formula	case	functional	remark	ΔBE(Zn 2p3/2) vs. the substrate peak [eV]
bare a-InGaZnO4	surface Zn atom (bonded to 3 O; 1.9 Å below the surface's top heavy atom; one of 2 alike)	HSE06 ΔSCF on r²SCAN+rVV10 geometries	its lab check passed, but had no case like this; one small patch, and a learned potential made the glass	1.03